Simulation summary

B<sub>6</sub>Hf<sub>2</sub>Y (space group P6/mmm, #191) / r2SCAN, from the optical spectrum / intraband plasma frequency 4.63 eV
Fe<sub>2</sub>Ge<sub>2</sub>La (space group I4/mmm, #139) / r2SCAN, from the optical spectrum / intraband plasma frequency 3.63 eV
HfSiV (space group P4/nmm, #129) / r2SCAN, from the optical spectrum / intraband plasma frequency 3.86 eV
Bi<sub>3</sub>Sc<sub>4</sub>Se (space group Cmmm, #65) / r2SCAN, from the optical spectrum / intraband plasma frequency 3.21 eV
Ruddlesden-Popper bilayer calcium ruthenate / r2SCAN, from the optical spectrum / intraband plasma frequency 1.43 eV
Ga<sub>3</sub>SnSr<sub>2</sub> (space group P6/mmm, #191) / r2SCAN, from the optical spectrum / intraband plasma frequency 2.80 eV
Ti4Zn2O (space group C2/m), wavelength: 555, thickness: 200 / PBEsol, from the optical spectrum / intraband plasma frequency 3.18 eV
Y2AsO (space group R-3m) / r2SCAN, from the optical spectrum / intraband plasma frequency 4.20 eV
LiSc3O4 (space group I4/mmm) / r2SCAN, from the optical spectrum / intraband plasma frequency 5.10 eV
Ge<sub>2</sub>HgSb<sub>2</sub> (space group R-3m, #166) / r2SCAN+rVV10, from the optical spectrum / intraband plasma frequency 6.28 eV
antiperovskite Mn<sub>3</sub>NPt / r2SCAN, from the optical spectrum / intraband plasma frequency 2.39 eV
AsTeTi (space group Immm, #71) / r2SCAN, from the optical spectrum / intraband plasma frequency 1.59 eV
MgPd2Sn2 (space group P-3m1) / r2SCAN, from the optical spectrum / intraband plasma frequency 4.83 eV
CoPd<sub>2</sub>Th<sub>3</sub> (space group P2<sub>1</sub>/m, #11) / r2SCAN, from the optical spectrum / intraband plasma frequency 2.98 eV
Cu<sub>2</sub>ErGa<sub>2</sub> (space group P4/nmm, #129) / r2SCAN, from the optical spectrum / intraband plasma frequency 6.26 eV
Zr4Pd2O (space group Fd-3m), wavelength: 633, thickness: 10 / PBEsol, from the optical spectrum / intraband plasma frequency 1.80 eV